| formula | space group | system | theory | remark | result |
|---|---|---|---|---|---|
| Ba2VRuO6 | P4/mmm | [100], [001] shear strain component = +3.6% | DFT (LDA) | doubtful | spin polarisation near the Fermi level 3.04 % |
| Pb3Zr2TiO9 | Amm2 | - | DFT-PBEsol | - | lowest optical phonon at the zone centre (negative if imaginary) -132.7 cm⁻¹ |